DFT results

formula, space group, case, functional, remark, result
t-phase ZrO2 (P42/nmc) with 12.5% Sc (cation-site basis) and 3.12% compensating O vacancies (O-site basis), -, "lattice-matched to the polar phase's (111) plane under +2% biaxial strain, own minimum-energy orientation, cation disorder from a single Zr28Sc4O62 SQS", r2SCAN+rVV10, "the tetragonal cell is distorted, and is tetragonal only on average", density 5.690 g/cm^3; effective polar vibrational mode frequency 237 1/cm
Al, Fm-3m, "iodine atoms randomly occupying aluminum lattice sites, c = 5.8/100 per lattice site", GGA-PBEsol, "the lattice partly rebuilt itself on relaxing; a cell changed shape, which a film might not allow", density 3.01 g/cm^3; volume change relative to the perfect crystal with the same number of lattice sites (uncertainty at least 0.5 percentage points) 11.5 %
solid Nd(ptac)3(bipy), -, "molecular crystal, space group P-1, Z = 2 in the primitive cell", rev-vdW-DF2, -, density 1.576 g/cm^3
solid Pd(C11H21N2)(allyl) (C11H21N2 has SMILES CC(=CC(C)=NC(C)C)[N-]C(C)C), -, "molecular crystal, space group P21/c, 4 formula units per primitive cell", rev-vdW-DF2, -, density 1.505 g/cm^3; unit cell dimension along the unique axis 17.111 Å
solid Lu(hmds)(C10H9)2 (C10H9 has SMILES Cc1cc2cccc[c-]2c1), -, "hypothetical molecular crystal isostructural with its gadolinium counterpart, space group P21/c, 4 formula units per primitive cell", rev-vdW-DF2, -, density 1.597 g/cm^3; unit cell dimension along the unique axis 15.391 Å
tetragonal (P42/nmc) ZrO2 with Eu on 6.25% of the cation sites and compensating vacancies on 1.56% of the O sites, -, "stress-free, one quasi-random Zr30Eu2O63 cell", r2SCAN+rVV10, -, density 6.206 g/cm^3; effective polar vibrational mode frequency 223 1/cm
Mo, Im-3m, "ruthenium atoms randomly occupying molybdenum lattice sites, c = 6.0/100 per lattice site", GGA-PBEsol, -, density 10.6 g/cm^3; volume change relative to the perfect crystal with the same number of lattice sites (uncertainty at least 0.5 percentage points) -0.7 %
Ir, Fm-3m, "silver atoms randomly occupying iridium lattice sites, c = 5.8/100 per lattice site", GGA-PBEsol, -, density 21.9 g/cm^3; volume change relative to the perfect crystal with the same number of lattice sites (uncertainty at least 0.5 percentage points) 0.8 %
amorphous Ru80P20, -, -, r²SCAN, not checked against measurements; a learned potential made the glass, density 10.66 g/cm³; rough bulk modulus 290 GPa
CuAl2, I4/mcm, "magnesium atoms randomly occupying aluminum lattice sites, 11.9 defects per 100 lattice sites, i.e. 18% of the Al sublattice", GGA-PBEsol, -, density 4.33 g/cm^3; volume change relative to the perfect crystal with the same number of lattice sites (uncertainty at least 0.5 percentage points) 3.0 %
"solid Ta(hmds)(CH2tBu)2(C3H9NSi) (CH2tBu has SMILES CC(C)(C)[CH2-], C3H9NSi has SMILES C[Si](C)(C)[N-2])", -, "molecular crystal, space group P-1, Z = 4 in the primitive cell", rev-vdW-DF2, -, density 1.386 g/cm^3
Ta, Im-3m, "rhenium atoms randomly occupying tantalum lattice sites, c = 3.0/100 per lattice site", GGA-PBEsol, -, density 17.3 g/cm^3; volume change relative to the perfect crystal with the same number of lattice sites (uncertainty at least 0.5 percentage points) -0.6 %
t-phase Hf0.5Zr0.5O2 (space group P42/nmc) with 9.38 cation% Sc and 9.38 cation% P, -, "cell and ions relaxed to zero stress, single Hf13Zr13Sc3P3O64 SQS cell", r2SCAN+rVV10, "the tetragonal cell is distorted, and is tetragonal only on average", density 7.439 g/cm^3
solid In2(C5H10N)2(Me)4 (C5H10N has SMILES [NH-]C1CCCC1), -, "molecular crystal, space group P21, hypothetical packing copied from the Al analogue", rev-vdW-DF2, "the real compound may be bridged, and far less volatile", density 1.708 g/cm^3; unit cell dimension along the unique axis 12.302 Å; wavenumber of the lowest-lying optical phonon at the Brillouin zone center 25 1/cm
Ni2(C8H20O4Sb)4 as a crystalline solid, -, "molecular solid crystallizing in P-1, primitive cell containing 1 formula unit", rev-vdW-DF2, -, density 1.829 g/cm^3
non-crystalline Ti72N18O10, -, generated by melt quenching, GGA-PBEsol, a learned potential made the glass, density 4.82 g/cm^3